ordered Sn0.25Ge0.75O (Pm) / rev-vdW-DF2 / hole effective mass m_h* harmonically averaged over directions: 0.594 m0
α-cobaltous sulfate, at 1.5 GPa / PET-OMat-S (machine-learned potential) (remark: without LO-TO splitting) / ω_max(Γ): 1160 cm⁻¹
CaCo2ZrO6 (R32) / DFT (PBEsol) / volume per atom: 10 A^3/atom
Pb2SnZrO6 (P4/mmm) / revTPSS (remark: doubtful: it includes the strain energy of another functional's geometry) / E_f: -2.0 eV/atom
ordered W0.5Mo0.5N (P-3m1) / DFT (PBEsol) / lowest zone-centre optic mode frequency (negative when imaginary): 141.6 cm⁻¹
AgAl3 (R-3m), at the lattice parameters of NiAl3 / DFT (PBE) / ρ_0λ along c: 8.215 10⁻¹⁶ Ω m²
K4ZnAsP (R3m), +3% uniaxial strain along [11-20], other dimensions held / DFT (PBEsol) (remark: doubtful) / hole effective mass m_h* harmonically averaged over directions: 2.147 m0
YAlO3 (I4/mcm) / DFT (PBEsol) / total (electronic + ionic) dielectric constant: 29 [measured: YAlO3 (Pnma): static permittivity 16 (300 K, at 10 GHz)]
MgCaO2 (R-3m), (11-20) biaxial strain, ε = +1% / CHGNet 0.3.0 (machine-learned potential) / E_strain: 1.412 meV/atom / ⟨σ_∥⟩ (tension positive): 1.881 GPa
Li3As (P63/mmc), on the lattice of Li3P / WC / elastic stiffness coefficient c33: 113.7 GPa / elastic stiffness coefficient c44: 25.00 GPa
ordered PbAl0.25Ga0.75SiH (P3m1) / HSE06 hybrid DFT / calculated bandgap energy: 0.0 eV
Ba2ZrSnO6 (P4/mmm), (001) biaxial strain, ε = +1.2% / MACE-MPA-0 (machine-learned potential) / volume per atom: 15 A^3/atom
ZrWN (P4/nmm) / WC+SOC / calculated bandgap energy: 0.0 eV
Zr2CN (R-3m), (0001) biaxial strain, ε = +1.5% / PET-OMAD-S (machine-learned potential) / volume per atom: 12 A^3/atom
CoCuSn2 (P-6m2), -1% uniaxial strain along [11-20] / DFT (PBE) / volume per atom: 18 A^3/atom
ordered W0.5Mo0.5S1.5Se0.5 (Cm), +6.75% shear, axes [001] and [010] / r2SCAN+D3(BJ) / mean nearest-neighbour distance: 2.398 Å / shortest center-to-vertex distance in the Mo coordination polyhedron: 2.374 Å / largest Mo–ligand distance in the first coordination shell: 2.528 Å
CuAu-ordered InGaP2 (P-4m2) / HSE06@PBE / calculated bandgap energy: 1.8 eV [measured: InGaP2 (phase not stated): band gap 1.8 eV]
HfWC2 (R-3m), (11-20) biaxial strain, ε = -1.2% / r2SCAN meta-GGA / average DOS within approximately ±0.2 eV of the Fermi level: 0.260 states/eV per atom / mean Fermi speed: 6.494 10⁵ m/s / E_strain: 7.058 meV/atom / ⟨σ_∥⟩ (tension positive): -8.540 GPa
TiTaNb2Ir8 (R3m) / DFT (PBEsol) / E_f: -0.3 eV/atom
Zn4GeSi3N8 (P-4), -0.8% biaxial strain in the (110) plane / r2SCAN meta-GGA / volume per atom: 10 A^3/atom
Hf2MnNi (P4/mmm) / MACE-MPA-0 (machine-learned potential) / bulk modulus K: 133 GPa
Ti3Hf2C2N3 (R3m), (0001) biaxial strain, ε = -1.2% / DFT (PBE) / ε_⊥ (normal to the (0001) plane): 0.689 %
CoAgCu2 (Pmm2) / EAM (force field) / volume per atom: 13 A^3/atom
InGaAl3N5 (R3m), -2% biaxial strain in the (0001) plane / MACE-MPA-0 (machine-learned potential) / volume per atom: 11 A^3/atom